Simulation summary

Crystal  Space group  Case  Functional  Remark  Summed spin population Σρ(Bi) [electrons]  Summed spin population Σρ(Si) [electrons]
diamond cubic Si  Fd-3m  Bi on Si's site, charge 0, spin 1/2, about Td symmetry  PBEsol on HSE06 geometries  the cell is far too small for this state  0.01  0.99